Calculated properties

[DLPNO-CCSD(T)/CBS//B3LYP-D4 plus ωB97M-V/SMD solvation] the aqueous cleavage of the Ge-Si bond of GeH2(SiH3)-SiH3 (a cluster model of SiGe) by HF2⁻, 2 further explicit waters, etchant at 1 mol/L, direct path with no adduct (remark: this method missed its lab check): ΔG of the reactant complex vs. separated reactants (25 °C) = 29.4 kJ mol⁻¹, ΔG‡ relative to separated reactants (Ge-F forming, Ge-Si breaking, H transfer, 25 °C) = 173.6 kJ mol⁻¹, ΔGPC relative to isolated reactants (T = 25 °C) = 29.3 kJ mol⁻¹
[ωB97M-V//r2SCAN+rVV10] HNMe2 adsorbed on fluorinated anatase TiO2(001), with 4.7 terminal F per nm², associative (non-dissociative) adsorption at 0.78 nm⁻² (remark: not checked against measurements; the real surface's reconstruction is left out): E_ads (negative for stable adsorption) = -1.61 eV
[DFT-r2SCAN] amorphous oxide of In and Ga in the atomic ratio 1:2, O atom (bonded to 2 In and 2 Ga; 3.99 Å from the defect) at interstitial H (charge -1; as a hydroxyl; nearest metals Ga at 2.3 Å, Ga at 2.5 Å, Ga at 2.5 Å, Ga at 2.6 Å and In at 3.0 Å) (remark: such values missed their lab check; a learned potential made the glass; metals trap two of the electrons, and in HSE06 such forms are almost never as stable as charge +1; includes a lasting rearrangement of the glass; the sign means little, as η is near 1): C_Q (e²qQ/h) of ¹⁷O = -1.27 MHz, quadrupole asymmetry parameter η = 0.95
[DLPNO-CCSD(T)/CBS//B3LYP-D4 plus ωB97M-V/SMD solvation] the aqueous cleavage of the Si-N bond of Si(NH2)3-NH2 (a cluster model of silicon nitride) by HF2⁻, 1 further explicit water, etchant at 1 mol/L, associative path (remark: this method missed its lab check; with so few waters the barrier may be far off; ωB97M-V's Si-N barriers are far below those from measured etch rates): effective activation Gibbs energy at 25 °C (maximum rise above the lowest preceding minimum, reactants included) = 63.4 kJ mol⁻¹, decadic logarithm of the Eyring–Polanyi rate per bond in s⁻¹ at 25 °C with etchant at 1 mol dm⁻³ = 1.7
[r2SCAN+rVV10] La2Si2O7 in the amorphous state, reaction Si-O + H2S → Si-SH + H-O of one molecule with one Si-O bond, breaking one 1.58 Å bond picked to give a low-energy product, where the target Si has 4 bonds to O and the outgoing O has 1 to Si and 2 to La, the breaking one meeting the others at 103° and 147° (remark: a learned potential made the glass; other bonds change too; the molecule falls apart with no barrier; the attacked bond doesn't fully break): ZPE-corrected minus uncorrected reaction energy (both measured from the free gas and the empty glass) = 0.14 eV
[RPBE//r2SCAN+rVV10] OH-terminated α-cristobalite SiO2(101), 4.9 single SiOH/nm², reaction O-H* + CrCp2 → O-Cr(C5H5)* + CpH (first ligand exchange), surface cell area 1.63 nm² (remark: r2SCAN+rVV10 missed its lab check on barriers; a spin crossing wasn't calculated; the path ends above the lowest product, and the step's own rise may be far lower): maximum uphill energy along the full pathway through desorption, from any state to any later one = 1.41 eV
[r2SCAN on HSE06 geometries] 4H-silicon carbide (space group P6_3mc), (Be_Si + S_C) complex, 4H polytype, charge +1, spin 1/2, on the hexagonal site of Si and the quasi-cubic site of C, about C1 symmetry, nucleus: Si with 4 C at 1.87 to 1.89 Å, 1.87 Å from the atom with the most spin, the higher in isotropic coupling's size of 2 such (remark: the isotropic part lacks core polarization): isotropic hyperfine interaction with the ²⁹Si nucleus = 22.4 MHz, anisotropic ²⁹Si hyperfine constant b (A∥ = a + 2b) = -0.75 MHz
[rev-vdW-DF2] the reaction SiCl3OCH(CH2N(CH3)2)(CH3)* → dmap* + SiCl3* on Ni/Si-terminated NiSi(010) (axes b < a < c), dmap: 1-dimethylamino-2-propoxide (remark: not checked against measurements; the surface itself rearranges): energy of reaction with all species adsorbed separately = -0.89 eV
[r2SCAN+rVV10//rev-vdW-DF2] CHOH adsorbed on Ru(10-15) precovered with 1.2 chd per nm², 1.69 nm² cell, chd: 1,3-cyclohexadiene (remark: the same calculation in rev-vdW-DF2 missed its lab check on clean surfaces; the clean surface's cell may differ in width): ΔE_ads relative to the clean surface (positive = weaker adsorption) = -0.03 eV
[rev-vdW-DF2 + harmonic transition-state theory] inward transport of atomic sulfur at the ScSi (010) facet terminated by scandium, c < a < b setting, S at 1.7 nm⁻², most stable surface site → most stable subsurface site ≤ 2.15 Å deep (remark: not checked against measurements; run without spin, though it may be magnetic; a whole plane shifted sideways, so it may depend on the slab's size; a lower route may have been missed; the saddle leads to a state with a displaced host atom): log₁₀ rate constant (s⁻¹) at 200 °C = -28.7, log₁₀ rate constant (s⁻¹) at 300 °C = -21.6, log₁₀ rate constant (s⁻¹) at 400 °C = -16.6
[HISS] zinc-blende GaSb (space group F-43m), Cr on Ga's site, net spin 3 μB at charge 0 and 4 μB at charge -1 (remark: may be a broken-symmetry spin state; such values missed their lab check): vertical PL energy, conduction band electron captured by the defect at q = 0 = 0.82 eV, vertical photoionisation energy for hole release from charge state 0 = 0.26 eV
[r2SCAN+rVV10 on r2SCAN geometries] an extra Ti atom in organosilicate glass (SiCOH) with two methyl groups to three Si, charge +1, mean over cells (remark: not checked against measurements; the glass is a bond-switching model; an electronic state is unsure; a lower path may be missing): Em (10 Å, from lowest-energy site) = 2.47 eV
[PBEsol on r2SCAN+rVV10 geometries] a shorted capacitor of polar (Pca21) Hf0.5Zr0.5O2 (001) between NbN(110) electrodes, 8 cation planes thick, ordered alloy, rock-salt NbN strained to fit the film, abrupt single-domain model, polarization counted from cubic fluorite (remark: the same calculation in r2SCAN+rVV10 missed its lab check; includes any change in the interface's bonding): ΔΦB for electrons (P away from electrode − P toward electrode) = 1.44 eV
[HISS] V_O defect in amorphous In-Sn-Zn oxide, In/Sn/Zn = 4/1/1, 21 potential electron traps sampled, Fermi level at the conduction band bottom (remark: a learned potential made the glass; not checked against measurements): fraction of sites with stable charge state +2 = 86 %, fraction of sites with stable charge state 0 = 14 %
[DFT-r2SCAN] amorphous indium gallium zinc oxide with an atomic ratio of In:Ga:Zn = 4:1:1, O atom (bonded to 4 In; 3.70 Å from the defect) at interstitial H (charge +1; as a hydroxyl; nearest metals In at 2.6 Å, In at 2.7 Å, In at 2.7 Å, In at 3.0 Å and In at 3.1 Å) (remark: not checked against measurements; a learned potential made the glass; without the cell's charged background, about 0.2 eV higher per unit of positive charge; with the core hole its sign may differ): O 1s XPS binding energy shift (initial-state approximation) referenced to the mean of all O sites in the defect-free film = 0.14 eV, initial-state O 1s core-level binding energy shift relative to the same atom in the defect-free structure = 0.08 eV
[ωB97M-V//ωB97X-D3(BJ)] gas-phase formation of Ta(CH3)2Cl3 and CH4 from Ta(CH3)3Cl2 and HCl by protonolysis: Eckart tunneling correction factor for the highest transition state at 100 °C = 1.2, Eckart tunneling correction factor for the highest transition state at 200 °C = 1.1, Eckart tunneling correction factor for the highest transition state at 300 °C = 1.1, Eckart tunneling correction factor for the highest transition state at 400 °C = 1.1
[PW6B95-D3(BJ) on a saddle from the learned potential OrbMol-v2] gas-phase protolysis Rh(hfac)(CO)2 + (CH3)2NNH2 → Rh(CH3N(CH3)NH)(CO)2 + Hhfac, Hhfac: hexafluoroacetylacetone (enol), hfac: hexafluoroacetylacetonate (remark: not checked against measurements; DFT didn't confirm this saddle): ΔEel(separated reactants → TS) for step 2 of 2 on the singlet potential energy surface = 19.3 kJ mol⁻¹
[ωB97M-V/C-PCM//B3LYP-D4 with no outer waters] substitution step from [NbO(C2O4)(OH)(H2O)2] + C2H2O4 to [NbO(C2HO4)(C2O4)(H2O)2] + H2O in water, ligand, in any protonation state: oxalate (remark: not checked against measurements, and ωB97M-V/SMD's mean absolute error on binding constants is 9.3 log units): logarithm of the equilibrium constant (log_10 K) at 25 °C = -0.1
[DD-r2SCAN] β-gallium oxide (space group C2/m), (N_O + Va_Ga) complex, with the Ga site 4-coordinated by O (⟨d⟩ = 1.84 Å) and the O site 3-coordinated by Ga (⟨d⟩ = 1.87 Å), net spin moment 1 μ_B at q = +1, 2 μ_B at q = 0, q = +1 metastable (remark: it has rearranged away from the named sites; the same atoms are lower as another defect; one charge is never the lowest (negative U); the host also self-traps holes; such values missed their lab check): vertical emission energy for radiative hole capture at charge state 0 = 0.84 eV
[r2SCAN molecular dynamics] (100)-oriented Si slab with a 2×1 reconstruction and every dimer atom singly terminated by Br, one impact of a neutral 25 eV F atom, normal incidence, b(Br) = 0.93 Å and b(Si) = 0.70 Å, with Br 2.1 Å above the top and Si at it, Ts = 0 K, depth counted from the highest atom of the host, positive below (remark: one trajectory, not a mean): depth coordinate of the projectile at time 561.2 fs = -0.42 Å
[HSE06 on r2SCAN geometries] amorphous InGaZnO4 (cooled at 3 K/ps), hydroxyl's O at interstitial H (charge -1; with two electrons trapped on metals) (remark: such values missed their lab check; a learned potential made the glass; some sites may ionize in a larger cell; some sites aren't minima in HSE06; most sites include a lasting rearrangement of the glass; most sites are probably less stable than at charge +1): average absolute ¹⁷O quadrupole coupling constant C_Q for 33 sites = 5.64 MHz, smallest absolute ¹⁷O NQCC (C_Q) of 33 oxygen sites = 3.16 MHz, highest absolute value of C_Q(¹⁷O) across 33 sites = 7.66 MHz, 1σ scatter of absolute ¹⁷O C_Q values over 33 sites = 1.14 MHz, site-averaged magnitude of C_Q for ¹⁷O coordinated to 1 Ga and 1 Zn (4 sites) = 6.30 MHz, site-averaged magnitude of C_Q for ¹⁷O coordinated to 2 In and 1 Zn (4 sites) = 4.82 MHz
[HISS] an O vacancy with added 2 H near the interface of monoclinic HfO2(001) on amorphous SiO2, 2.0 Å into the amorphous SiO2 from interface 1 (remark: one site in one model; the same calculation in HSE06 missed its lab check): (+2/0) charge transition level above the VBM of monoclinic HfO2 = 4.77 eV
[optB88-vdW//rev-vdW-DF2] CC(O)CC(O)O* → OC(O)CCO* + C* on Ir(100) (remark: not checked against measurements): energy of reaction with all species adsorbed separately = -0.22 eV
[HSEsol] θ-alumina (space group C2/m), (Mg_Al + Si_Al) complex, charge-state-specific ground-state geometry (remark: not checked against measurements): P_min (q = 0), lowest principal value of the elastic dipole tensor Pij (P > 0 for expansion) = 0.4 eV, second-largest principal component of the elastic dipole tensor for charge state 0 (positive if the defect expands the lattice) = 4.5 eV, maximum eigenvalue of the elastic dipole tensor Pij for q = 0 (positive = expansive) = 5.4 eV
[DFT-r2SCAN] amorphous oxide of In and Zn in the atomic ratio 1:5, Zn atom (bonded to 4 O at 1.91 to 2.04 Å) (the lower in coupling of 2 such), sample 4, generated by quenching, no defect introduced (remark: such values missed their lab check; a learned potential made the glass): ⁶⁷Zn NQCC (C_Q) = 16.1 MHz, quadrupole asymmetry parameter η = 0.76
[DFT-HSE06] HfO2 layer on the (001) surface of silicon, O atom (bonded to 1 H at 0.97 Å, 1 Si at 1.76 Å and 1 Hf at 2.22 Å; bonded to the added H; 0.8 Å into the amorphous HfO2 from the interface) at an O vacancy with added H (charge +3; 0.5 Å into the amorphous HfO2 from the interface) in a stack (remark: one small model of the interface; includes a wider rearrangement of the stack; atoms move off their sites; the passivant doesn't stay bonded at the defect): IAO atomic charge of oxygen in the electronic ground state = -0.76 e
[DD-PBE0 on HSE06 geometries] m-zirconia, (Cl_O + Mg_Zr) complex, charge -2, spin 1/2, on the O site with 3 Zr at a mean 2.09 Å, about C1 symmetry, nucleus: Zr with 6 O at 2.12 to 2.29 Å and 1 Cl at 2.48 Å, with the most spin (remark: not checked against measurements): ⁹¹Zr nuclear quadrupole coupling constant (NQCC) = -17.1 MHz
[r2SCAN+rVV10 with HSE06 band edges] stibnite antimony trisulfide (space group Pnma), Zn_i, best-case growth conditions for incorporation, μ_Zn = -1.42 eV with the elemental standard state as zero (remark: a lower state may be missing; not checked against measurements): ΔEf(q = +2) with the Fermi energy at the VBM = -0.95 eV, ΔEf(q = +1) with the Fermi energy at the VBM = 0.53 eV, ΔEf(q = 0) with the Fermi energy at the VBM = 1.28 eV, E_form (EF at midgap) = 0.87 eV
[LAK on r2SCAN geometries] amorphous Ga-Zn oxide (Ga:Zn = 1:5), O atom (bonded to 4 Zn; 2.77 Å from the defect) at an O vacancy holding one H (charge +1; as H on metal; the missing O was bonded to 4 Zn; nearest metals Zn at 1.9 Å, Zn at 2.0 Å, Zn at 2.0 Å, Zn at 2.4 Å and Zn at 3.1 Å) (remark: such values missed their lab check; a learned potential made the glass): C_Q (e²qQ/h) of ¹⁷O = -2.60 MHz
[r2SCAN+rVV10] β-Si3N4(0001) with 6.0 NH2 and 6.0 NH per nm², band of the antisymmetric C-H stretch of CH3 bonded to C (2 modes per cell) at the reacting site after the step N-H* + Si(nPr)(OMe)3 → N-Si(nPr)(OMe)2* + MeOH, 1.5 nm² cell (remark: the product may have lower forms): average bond length for the stretching mode = 1.095 Å, Cartesian spring constant between the bonded atoms along the internuclear axis = 29.4 eV/Å²
[DFT-r2SCAN] monoclinic HfO2 (space group P21/c), Ba on Hf's site next to Nb on Hf's site, charge -1 (remark: such values missed their lab check): ΔEB(O 1s) w.r.t. perfect bulk (initial-state approx., 1 atom, 4.1 Å from defect center) = -0.69 eV, ΔEB(O 1s) w.r.t. perfect bulk (initial-state approx., 1 atom, 5.8 Å from defect center) = -0.50 eV
[HSE06 on r2SCAN geometries] amorphous oxide of Ga and Zn in the atomic ratio 2:1, O atom (bonded to 2 Ga and 1 Zn; 3.15 Å from the defect) at an O vacancy (charge 0; the missing O was bonded to 3 Ga; nearest metals Ga at 1.4 Å, Ga at 1.5 Å, Ga at 2.8 Å, Ga at 3.4 Å and Ga at 3.6 Å) (remark: such values missed their lab check; a learned potential made the glass; includes a lasting rearrangement of the glass): C_Q (e²qQ/h) of ¹⁷O = 6.18 MHz